Calculated properties

| Compound | Space group | System | Method | Result |
|---|---|---|---|---|
| RuRh | - | film, in (10-11) orientation,, about 9 Å thick ({20-21} on the underlying hexagonal axes), with Ni for the outermost Rh | HISS | density of states within about 0.2 eV of the Fermi energy 0.726 states/eV per atom |
| BaCrS3 | P63/mmc | (10-10) surface, 11.4 Å film | DFT-PBEsol | density of states within about 0.2 eV of the Fermi energy 0.675 states/eV per atom; DOS spin polarization near EF 67.82 %; largest atomic spin magnetic moment 1.745 μ_B |
| (101)-oriented pentavanadium trisilicide surface | I4/mcm | 10.4 Å film | HSEsol | density of states within about 0.2 eV of the Fermi energy 0.406 states/eV per atom |
| (100)-oriented Ta3Ge2 surface | P4/mbm | 6.8 Å film | optPBE-vdW | density of states within about 0.2 eV of the Fermi energy 0.922 states/eV per atom |
| Zr2Ni2Au | P4/mbm | - | DFT-PBEsol | density of states within about 0.2 eV of the Fermi energy 0.637 states/eV per atom; Hill-averaged shear modulus GH 70.78 GPa; Hill Young's modulus EH 186.1 GPa; c11 265.9 GPa; c12 114.6 GPa; c13 128.2 GPa |
| ZnAl3 | C2/m | - | DFT (LDA) | density of states within about 0.2 eV of the Fermi energy 0.369 states/eV per atom; mean magnitude of the group velocity on the Fermi surface 11.07 10⁵ m/s |
| Cu3Sn | - | film, in (111) orientation,, about 9 Å thick, with In for the outermost Sn | DFT (LDA) | density of states within about 0.2 eV of the Fermi energy 0.368 states/eV per atom |
| (110)-oriented Hf4IrAu surface | P4/mmm | 9.1 Å film | DFT (r2SCAN) | density of states within about 0.2 eV of the Fermi energy 0.712 states/eV per atom |